Calculated properties

At the DFT-r2SCAN level, Ti₂Ni₄ZnAl intermetallic (P3̄m1) (using the Hf₂Ni₄ZnAl cell parameters) shows a mean nearest-neighbour (NN) spacing of 2.495 Å and a mean Ti-site bond distance (CN = 8) of 2.674 Å. According to DFT-HSE06, rhombohedral BiFeO3 (R3c) (+3.6% shear strain between [1-100] and [11-20]) has a mean nearest-neighbour (NN) spacing of 1.998 Å, a minimum first-shell distance around Fe of 1.938 Å and a longest center-to-vertex distance in the Fe coordination polyhedron of 2.170 Å.